triclinic Ge$_4$SeS$_3$ (space group No. 2) (at a temperature of 600 K) was studied in r2SCAN+rVV10, where its lattice thermal conductivity equals 2.0 W/(m K), its isotopically pure lattice thermal conductivity equals 2.0 W/(m K), its lattice thermal conductivity in 100 nm grains equals 1.7 W/(m K), its lattice thermal diffusivity equals 1.1 mm²/s, its isochoric heat capacity equals 1.87 MJ/(m³ K) and its heat capacity weighted anharmonic linewidth percent of frequency equals 3.0.

Within r2SCAN+U, monoclinic MnZnY$_2$O$_6$ (space group No. 14) is found to have a formation energy of -2.94 eV per atom.

tetragonal Cu$_2$Bi$_2$O$_2$SeS (space group No. 99) was studied in r2SCAN + spin-orbit coupling (remark: The undoped crystal's own electrons and holes change the coefficient by 10 μV/K or more up to 10¹⁸ per cm³ at 300 K, up to 10¹⁹ at 600 K and up to 10²⁰ at 900 K, and the second set's often at heavier doping and lower temperature too. Those values, of which some even have their sign reversed, hang on the gap, and on giving electrons and holes the same relaxation time. r2SCAN usually makes a gap too narrow. HSE06 gives these bands a gap of 0.82 eV), where its undoped conductivity over relaxation time (a, 300 K) equals 0.0072 ×10¹⁸ per Ω m s, its undoped conductivity over relaxation time (a, 600 K) equals 0.47 ×10¹⁸ per Ω m s, its undoped conductivity over relaxation time (a, 900 K) equals 2.5 ×10¹⁸ per Ω m s, its undoped conductivity over relaxation time (c, 300 K) equals 0.0036 ×10¹⁸ per Ω m s, its undoped conductivity over relaxation time (c, 600 K) equals 0.16 ×10¹⁸ per Ω m s and its undoped conductivity over relaxation time (c, 900 K) equals 0.58 ×10¹⁸ per Ω m s.

Within r2SCAN+U, orthorhombic Cr$_2$PtO$_6$ (space group No. 58) is found to have a mean on site force constant (Pt) of 723 N/m, a mean on site force constant (Cr) of 332 N/m and a mean on site force constant (O) of 238 N/m.

monoclinic Se$_2$S (space group No. 4) was studied in r2SCAN + spin-orbit coupling, where its undoped conductivity over relaxation time (best conducting, 900 K) equals 0.0014 ×10¹⁸ per Ω m s, its undoped conductivity over relaxation time (second, 900 K) equals 0.00056 ×10¹⁸ per Ω m s and its undoped conductivity over relaxation time (third, 900 K) equals 0.00040 ×10¹⁸ per Ω m s.

Within DFT-r2SCAN, orthorhombic Al$_3$LaCaO$_7$ (space group No. 35) (at a temperature of 300 K) is found to have a lattice thermal conductivity (a) of 2.0 W/(m K), a lattice thermal conductivity (b) of 2.4 W/(m K) and a lattice thermal conductivity (c) of 2.0 W/(m K).

CdAlSbS (space group R3m) was studied in r2SCAN+rVV10, where its highest mode slope equals 7.5 cm-1/GPa, its highest mode Gruneisen parameter equals 1.04, its least Gruneisen parameter of modes from 50 cm-1 equals 0.7 and its bulk modulus equals 58 GPa.

Within DFT-r2SCAN, hexagonal gallium(II) sulfide (GaS) (space group No. 187) is found to have a powder d of 13.5 pm/V, a largest d with pump and harmonic polarised alike of 19.5 pm/V and a Miller ratio of 0.114 pm/V.

Within r2SCAN+rVV10, orthorhombic NaKSe (space group No. 62) (at a temperature of 300 K) is found to have a cubic forces at classical thermal displacements percent of harmonic of 25, a four phonon percent of heat carrying phonons scattering of 12 and a tunnelling percent of conductivity of 10.

CdS (space group R3m) was studied in r2SCAN and r2SCAN+rVV10, where its highest polar longitudinal frequency equals 300 cm-1. Experimentally, CdS (wurtzite, P63mc) has a zone-centre LO phonon of 306 cm⁻¹ (A1).

Mg3Al14O24 (space group Cm) was studied in DFT-r2SCAN, where its mean on site force constant (Mg) equals 231 N/m, its mean on site force constant (Al) equals 360 N/m and its mean on site force constant (O) equals 292 N/m.

monoclinic Sn$_2$MgK$_2$S$_6$ (space group No. 12) was studied in r2SCAN+rVV10, where its highest phonon frequency equals 364 cm-1, its highest longitudinal phonon frequency at gamma equals 364 cm-1, its mean phonon frequency equals 195 cm-1, its Debye temperature of the mean phonon frequency equals 375 K, its widest phonon gap equals 0 cm-1 and its zero point energy equals 36.3 meV/atom.

tetragonal aluminum nitride (AlN) (space group No. 136) (at a temperature of 600 K) was studied in DFT-r2SCAN, where its cubic forces at classical thermal displacements percent of harmonic equals 18, its four phonon percent of heat carrying phonons scattering equals 5 and its tunnelling percent of conductivity equals 0.00.

Within DFT-HSE06, tetragonal Ca$_2$Ba$_2$Sb$_2$O (space group No. 139) is found to have an electronic permittivity of 7.61, a refractive index of 2.76, a birefringence of 0.240, a reflectance below the gap of 0.219 and an electronic polarisability of 34.5 Å³ per formula unit.

Within DFT-r2SCAN, tetragonal AgBiSe$_2$O$_8$ (space group No. 82) (remark: signs depend on the cell's orientation) is found to have an ions' part of the Pockels coefficient (r13) of 6.35 pm/V, an ions' part of the Pockels coefficient (r51) of 3.78 pm/V, an ions' part of the Pockels coefficient (r41) of 0.71 pm/V and an ions' part of the Pockels coefficient (r63) of -0.11 pm/V.

Free holes in orthorhombic silicon monoselenide (SiSe) (space group No. 36) was studied in HSE06 + spin-orbit coupling, where its Seebeck coefficient at 900 K (doping 1e+18 per cm³) equals 569 μV/K, its Seebeck coefficient at 900 K (doping 1e+19 per cm³) equals 442 μV/K, its Seebeck coefficient at 900 K (doping 1e+20 per cm³) equals 248 μV/K and its Seebeck coefficient at 900 K (doping 1e+21 per cm³) equals 82 μV/K.